Calculations on AgNiPt2 in R-3m, #166 with MACE-MPA-0 (machine-learned potential) yield a B0 of 187 GPa.